1. cubic Cl12Cs3In5 (space group Im-3m): r2SCAN+rVV10 magnetization M 0.0 μB/atom
2. orthorhombic Ga2S3 (gallium(III) sulfide) (space group Cmc2_1): DFT (r2SCAN) elastic shear modulus 25 GPa, Young's modulus 60 GPa